Within r2SCAN+U, KCaPuBr₆ [P-31c] is found to have a minimum plutonium–bromine bond distance d_min of 2.89 Å, a minimum calcium–bromine bond distance d_min of 2.90 Å and a minimum potassium–bromine bond distance d_min of 3.31 Å.
MnIr₄Al₃ [I4/mmm] was studied in r²SCAN, where its modulus of rigidity (G) equals 132 GPa, its Young's modulus (Y) equals 336 GPa, its Poisson coefficient equals 0.27, its theoretical density equals 13.8 g/cc, its inverse volume compressibility equals 243 GPa and its elastic anisotropy (universal index) equals 0.10.